DFT results

- La-on-Si substitutional center near the interface of SiO$_2$ with the polar basal planes of 4H-SiC, 0.9 Å into the 4H-SiC from interface 2, the C face, (000-1), of 4H-SiC against SiO2, at a site bonded to 4 C: TASK (remark: one site in one model; one charge is only metastable; includes a wider rearrangement of the stack; not converged with the cell's size; its depth differs with its charge) Fermi level above the 4H-SiC VBM at which charge states -2 and -3 have equal formation energy -0.33 eV